Computed values

With r2SCAN+rVV10, we obtain for monoclinic ZrO2, space group P21/c, with Mg on 6.25% and W on 6.25% of cation sites (no applied stress, one SQS realization with cell contents Zr28Mg2W2O64) a monoclinic angle of 99.0 degrees and a volume per cation site of 34.62 Å³.

Calculations on vacancy-compensated K-doped Hf0.5Zr0.5O2 (monoclinic, P21/c) with 6.25% K on cation sites and 4.69% vacancies on O sites (no applied stress, one SQS realization with cell contents Hf15Zr15K2O61) with r2SCAN+rVV10 yield a monoclinic angle of 98.6 degrees and a volume per cation site of 34.98 Å³.